When a neutral hydrogen interstitial defect (H(i)) in bcc tungsten (relative to the pure elements, supercell of 32 atoms) is calculated with PET-OMAD-S (machine-learned potential), the formation energy is 0.8 eV. We ran PBE+D3(BJ) on a nanosheet of ordered W0.25Mo0.75Se0.25Te1.75 (Pm) (1 ML) and found that its work function is 4.4 eV.